DFT results

Zn7P in Fm-3m by HSE12 → density of states within about 0.2 eV of the Fermi energy 0.257 states/eV per atom
Mg2ZrO4 in Pbam by SOGGA → volume per atom 11.3 Å^3/atom